Crystal  Space group  Theory  Remark  Result
TiZn3  Pmmn  r2SCAN meta-GGA  -  magnetic moment 0.00 Bohr magnetons per atom
InTe  #194  r2SCAN+rVV10  -  mean ε2 over 800–2500 nm (interband only, no Drude term) 10
VCuCs2Cl6  #164  r2SCAN+U+rVV10  -  saturation magnetization 0.090 T
Ba2CrNpO6  Fm-3m  r2SCAN+U  -  shortest Cr–O bond length 2.02 angstrom; shortest Np–O bond length 2.14 angstrom; shortest Ba–O bond length 2.94 angstrom
La3Al4Ge2  C2/m  r2SCAN meta-GGA  -  germanium electric field gradient (V_zz) -2.97 ×10²¹ V/m²; asymmetry parameter of the electric field gradient at Ge 0.10; magnitude of the Ge quadrupole coupling constant 14.1 MHz; highest Ge NQR frequency 2.35 MHz
Rh3Pu2P  #166  r2SCAN meta-GGA  -  maximum local spin magnetic moment μ_spin within a sphere 4.45 μB
Y2BaTe4  #62  r2SCAN+rVV10  -  energy above the convex hull 0.0 meV per atom; cohesive energy 4.84 eV/atom; crystal density 5.54 g/cc; DFT+SOC formation energy -1.841 eV/atom
Sr2PtZn4Ga3  P-4m2  r2SCAN meta-GGA  -  cell volume per atom 20.0 Å3/atom
AlMgSr  #44  r2SCAN meta-GGA  -  saturation magnetization 0.022 T; spin polarization at E_F 21 %
Cs2Po2Se3  C2/m  r2SCAN+rVV10  -  cell volume per atom 38.2 Å3/atom
Y2ErK3Se6  #12  r2SCAN+rVV10 shifted to the HSE06 gap  4f levels left out  direct absorption onset at α = 1 μm⁻¹ 3.62 eV; theoretical E_onset − E_g 0.86 eV; direct absorption onset at α = 10 μm⁻¹ 3.70 eV; optical absorption coefficient for vertical transitions at a wavelength of 589 nm 0.00 per μm; ideal solar cell efficiency for a 0.5 μm thick absorber with direct absorption only 0.6 %
K2Np3O14Te2  #2  r2SCAN shifted to the HSE06 gap  -  refractive index at 7° from [001] at a wavelength of 589 nm 1.88; refractive index for 589 nm light polarised at an angle of 38° to the b-axis 1.96; principal refractive index at 589 nm (22° from a) 2.01